## ScGe (Pnma)
r2SCAN results
enthalpy of formation: -0.88 eV atom⁻¹

## V6CoSi (Pm-3)
r2SCAN results
enthalpy of formation: -0.30 eV atom⁻¹